formula; space group; system; method; result
Hf4Mn; Ibam; +1% biaxial strain in the (001) plane; BEEF-vdW; net magnetic moment μ 0.2 μB per atom
Lu2CN2O2; P6_3/mmc; cell parameters taken from In2CN2O2; DFT (PBEsol); calculated E_g (direct) 3.921 eV
Ca2MoO5; I4mm; -; AM05; average electron effective mass 3.92 m0
ordered TiTa0.5Nb0.5Co2Al2; Cm; -3% (001) biaxial strain; mBEEF; calculated band gap 0.0 eV
ordered In0.125Ga0.875Se0.875S0.125; P3m1; under 4.5 GPa pressure; DFT-LDA; hole conductivity effective mass (directional harmonic mean) 0.192 m0
WCr4Al; F-43m; -; WC; density of electronic states g(E) within roughly 0.2 eV on either side of the Fermi level 0.595 states/eV per atom
WZrTiSe6; Cm; -; DFT (PBEsol); calculated band gap 0.0 eV
SrAuP; I-4m2; -; PET-OMat-S (machine-learned potential); "elastic tensor component C44 25.21 GPa; Poisson's ratio (Hill) 0.299; longitudinal wave speed c_L in a polycrystal 3.694 km/s; polycrystalline shear wave velocity 1.979 km/s; Debye temperature Θ_D from the average sound velocity 228.9 K"